amorphous Ga2O3 (a-Ga2O3), Ga atom (bonded to 4 O; 3.35 Å from the defect) at interstitial H (charge -1; as a hydroxyl; nearest metals Ga at 2.5 Å, Ga at 2.5 Å, Ga at 2.8 Å, Ga at 3.0 Å and Ga at 3.0 Å) | DFT-r2SCAN (remark: not checked against measurements; a learned potential made the glass; metals trap two of the electrons, and in HSE06 such forms are almost never as stable as charge +1; includes a lasting rearrangement of the glass; without the cell's charged background, about 0.2 eV higher per unit of positive charge; with the core hole its sign may differ) | initial-state Ga 1s binding-energy shift (relative to its element's mean in the defect-free film): 0.57 eV | initial-state Ga 1s binding-energy shift (relative to the same atom without the defect): 0.06 eV
reaction Si(SiH3)F(g) → SiF(g) + SiH3(g) | r2SCAN-D4//ωB97X-D3(BJ) (remark: not checked against measurements) | bond dissociation energy at 0 K: 2.24 eV